{"formula": "substitutional vanadium at the Mo site with an adjacent H adatom in free-standing monolayer 2H-MoS₂", "xc": "HSE06", "remark": "a hybrid suits the metal reservoir poorly; a lower bound, as the guest's own compounds aren't counted; not checked against measurements", "formation energy in the neutral charge state (Mo-rich, bcc V and H₂ gas as the V and H reservoirs) [eV]": 0.23, "formation energy in the neutral charge state (S-rich, bcc V and H₂ gas as the V and H reservoirs) [eV]": -2.69}
{"formula": "vanadium on W's site in free-standing monolayer WSe2 (2H) under 2% biaxial compression", "xc": "rev-vdW-DF2", "remark": "not checked against measurements", "neutral-defect formation energy versus bcc V and bcc W [eV]": -0.24}
{"formula": "substitutional Mn on the W site in freestanding 2H-WS₂ monolayer", "xc": "r2SCAN+rVV10", "remark": "a lower bound, as the guest's own compounds aren't counted; not checked against measurements", "formation energy E_f of the neutral defect in the W-rich limit, relative to alpha-Mn [eV]": 1.98, "formation energy E_f of the neutral defect in the S-rich limit, relative to alpha-Mn [eV]": -0.57}